Calculated properties

monoclinic YBi3Te6 (P21/m, no. 11) | r2SCAN shifted to the HSE06 gap with spin–orbit coupling | refractive index extrapolated to infinite wavelength 4.80 | clamped-ion dielectric permittivity ε(∞) 23.0 | index of refraction n for 589 nm light 4.26 | long-wavelength birefringence 0.575 | birefringence (λ = 589 nm) 0.165 | direct-transition absorption onset at α = 1 × 10⁴ cm⁻¹ 0.43 eV
trigonal KLiICl (P3m1, no. 156) | r2SCAN shifted to the HSE06 gap with spin–orbit coupling | refractive index extrapolated to infinite wavelength 1.66 | clamped-ion dielectric permittivity ε(∞) 2.77 | index of refraction n for 589 nm light 1.69 | long-wavelength birefringence 0.032 | birefringence (λ = 589 nm) 0.038 | ν_d 32
rhombohedral CaBi2SnO6 (R3, no. 146) | r2SCAN shifted to the HSE06 gap | refractive index extrapolated to infinite wavelength 2.20 | clamped-ion dielectric permittivity ε(∞) 4.86 | index of refraction n for 589 nm light 2.29 | long-wavelength birefringence 0.041 | birefringence (λ = 589 nm) 0.052 | ν_d 20
orthorhombic CsCeCrO4 (Imma, no. 74) | r2SCAN+U shifted to the HSE06 gap | refractive index extrapolated to infinite wavelength 2.12 | clamped-ion dielectric permittivity ε(∞) 4.48 | index of refraction n for 589 nm light 2.22 | long-wavelength birefringence 0.116 | birefringence (λ = 589 nm) 0.159 | direct-transition absorption onset at α = 1 × 10⁴ cm⁻¹ 2.65 eV
orthorhombic Rb2BeH4 (Pnma, no. 62) | r2SCAN shifted to the HSE06 gap | refractive index extrapolated to infinite wavelength 1.63 | clamped-ion dielectric permittivity ε(∞) 2.67 | index of refraction n for 589 nm light 1.66 | long-wavelength birefringence 0.001 | birefringence (λ = 589 nm) 0.001 | ν_d 32
Cs2Pt3NpS6 (Fmmm) | r2SCAN+rVV10 shifted to the HSE06 gap | refractive index extrapolated to infinite wavelength 2.58 | clamped-ion dielectric permittivity ε(∞) 6.68 | index of refraction n for 589 nm light 3.10 | long-wavelength birefringence 0.291 | birefringence (λ = 589 nm) 0.858 | direct-transition absorption onset at α = 1 × 10⁴ cm⁻¹ 2.12 eV
tetragonal Ba5Hf4S13 (I4/mmm, no. 139) | r2SCAN+rVV10 shifted to the HSE06 gap | refractive index extrapolated to infinite wavelength 2.64 | clamped-ion dielectric permittivity ε(∞) 6.98 | index of refraction n for 589 nm light 3.03 | long-wavelength birefringence 0.011 | birefringence (λ = 589 nm) 0.028 | direct-transition absorption onset at α = 1 × 10⁴ cm⁻¹ 2.02 eV
tetragonal In3GaSb4 (I-42m, no. 121) | r2SCAN+rVV10 shifted to the HSE06 gap | refractive index extrapolated to infinite wavelength 3.80 | clamped-ion dielectric permittivity ε(∞) 14.4 | index of refraction n for 589 nm light 4.50 | long-wavelength birefringence 0.013 | birefringence (λ = 589 nm) 0.004 | direct-transition absorption onset at α = 1 × 10⁴ cm⁻¹ 0.53 eV
trigonal SrMgCoF6 (P-31c, no. 163) | r2SCAN+U shifted to the HSE06 gap | refractive index extrapolated to infinite wavelength 1.43 | clamped-ion dielectric permittivity ε(∞) 2.05 | index of refraction n for 589 nm light 1.44 | long-wavelength birefringence 0.008 | birefringence (λ = 589 nm) 0.009 | ν_d 93
tetragonal NaBa4Al2B8O18Cl3 (P42nm, no. 102) | r2SCAN shifted to the HSE06 gap | refractive index extrapolated to infinite wavelength 1.66 | clamped-ion dielectric permittivity ε(∞) 2.76 | index of refraction n for 589 nm light 1.68 | long-wavelength birefringence 0.012 | birefringence (λ = 589 nm) 0.012 | ν_d 62
monoclinic BaAt2·2H2O (C2/c, no. 15) | r2SCAN shifted to the HSE06 gap | refractive index extrapolated to infinite wavelength 2.00 | clamped-ion dielectric permittivity ε(∞) 3.98 | index of refraction n for 589 nm light 2.07 | long-wavelength birefringence 0.034 | birefringence (λ = 589 nm) 0.027 | ν_d 18
tetragonal Li2Sc2Pd2PbSn (P-4m2, no. 115) | r2SCAN shifted to the HSE06 gap | refractive index extrapolated to infinite wavelength 4.48 | clamped-ion dielectric permittivity ε(∞) 20.1 | index of refraction n for 589 nm light 4.54 | long-wavelength birefringence 0.006 | birefringence (λ = 589 nm) 0.002 | direct-transition absorption onset at α = 1 × 10⁴ cm⁻¹ 1.08 eV
monoclinic Na2MgZr2Se6 (C2/m, no. 12) | r2SCAN+rVV10 shifted to the HSE06 gap | refractive index extrapolated to infinite wavelength 2.68 | clamped-ion dielectric permittivity ε(∞) 7.18 | index of refraction n for 589 nm light 3.17 | long-wavelength birefringence 0.319 | birefringence (λ = 589 nm) 0.646 | direct-transition absorption onset at α = 1 × 10⁴ cm⁻¹ 2.39 eV
orthorhombic HgZn2S3 (Fdd2, no. 43) | r2SCAN shifted to the HSE06 gap | refractive index extrapolated to infinite wavelength 2.45 | clamped-ion dielectric permittivity ε(∞) 6.01 | index of refraction n for 589 nm light 2.74 | long-wavelength birefringence 0.025 | birefringence (λ = 589 nm) 0.051 | direct-transition absorption onset at α = 1 × 10⁴ cm⁻¹ 2.14 eV
triclinic C14H10BrNS (P-1, no. 2) | r2SCAN+rVV10 shifted to the HSE06 gap | refractive index extrapolated to infinite wavelength 1.89 | clamped-ion dielectric permittivity ε(∞) 3.56 | index of refraction n for 589 nm light 1.95 | long-wavelength birefringence 0.199 | birefringence (λ = 589 nm) 0.230 | ν_d 19
rhombohedral Ba2Pt3O8 (R-3m, no. 166) | r2SCAN shifted to the HSE06 gap | refractive index extrapolated to infinite wavelength 2.22 | clamped-ion dielectric permittivity ε(∞) 4.92 | index of refraction n for 589 nm light 2.34 | long-wavelength birefringence 0.245 | birefringence (λ = 589 nm) 0.332 | direct-transition absorption onset at α = 1 × 10⁴ cm⁻¹ 2.99 eV
monoclinic Cs3Dy2YTe6 (C2/m, no. 12) | r2SCAN+rVV10 shifted to the HSE06 gap | refractive index extrapolated to infinite wavelength 2.46 | clamped-ion dielectric permittivity ε(∞) 6.07 | index of refraction n for 589 nm light 2.74 | long-wavelength birefringence 0.105 | birefringence (λ = 589 nm) 0.196 | direct-transition absorption onset at α = 1 × 10⁴ cm⁻¹ 2.83 eV
orthorhombic AsPS3 (Ima2, no. 46) | r2SCAN+rVV10 shifted to the HSE06 gap | refractive index extrapolated to infinite wavelength 2.18 | clamped-ion dielectric permittivity ε(∞) 4.75 | index of refraction n for 589 nm light 2.37 | long-wavelength birefringence 0.436 | birefringence (λ = 589 nm) 0.642 | direct-transition absorption onset at α = 1 × 10⁴ cm⁻¹ 2.46 eV
orthorhombic CsCe2CuSeS3 (Cmcm, no. 63) | r2SCAN+rVV10 shifted to the HSE06 gap | refractive index extrapolated to infinite wavelength 2.28 | clamped-ion dielectric permittivity ε(∞) 5.22 | index of refraction n for 589 nm light 2.41 | long-wavelength birefringence 0.101 | birefringence (λ = 589 nm) 0.136 | direct-transition absorption onset at α = 1 × 10⁴ cm⁻¹ 2.55 eV
monoclinic La4CuO7 (C2/m, no. 12) | r2SCAN shifted to the HSE06 gap | refractive index extrapolated to infinite wavelength 2.12 | clamped-ion dielectric permittivity ε(∞) 4.51 | index of refraction n for 589 nm light 2.23 | long-wavelength birefringence 0.378 | birefringence (λ = 589 nm) 0.562 | direct-transition absorption onset at α = 1 × 10⁴ cm⁻¹ 3.35 eV
triclinic C20H26N4O6 (P-1, no. 2) | r2SCAN+rVV10 shifted to the HSE06 gap | refractive index extrapolated to infinite wavelength 1.69 | clamped-ion dielectric permittivity ε(∞) 2.84 | index of refraction n for 589 nm light 1.72 | long-wavelength birefringence 0.217 | birefringence (λ = 589 nm) 0.237 | ν_d 31
monoclinic Sc(NH3)(NH2)F2 (P21/c, no. 14) | r2SCAN+rVV10 shifted to the HSE06 gap | refractive index extrapolated to infinite wavelength 1.58 | clamped-ion dielectric permittivity ε(∞) 2.50 | index of refraction n for 589 nm light 1.59 | long-wavelength birefringence 0.018 | birefringence (λ = 589 nm) 0.020 | ν_d 59
triclinic KNa2MnBr6 (P1, no. 1) | r2SCAN+U+rVV10 shifted to the HSE06 gap | refractive index extrapolated to infinite wavelength 1.98 | clamped-ion dielectric permittivity ε(∞) 3.92 | index of refraction n for 589 nm light 1.72 | long-wavelength birefringence 0.356 | birefringence (λ = 589 nm) 0.565 | direct-transition absorption onset at α = 1 × 10⁴ cm⁻¹ 1.17 eV
tetragonal Na6CrCl8 (I4/mmm, no. 139) | r2SCAN+U shifted to the HSE06 gap | refractive index extrapolated to infinite wavelength 1.58 | clamped-ion dielectric permittivity ε(∞) 2.49 | index of refraction n for 589 nm light 1.60 | long-wavelength birefringence 0.015 | birefringence (λ = 589 nm) 0.015 | ν_d 46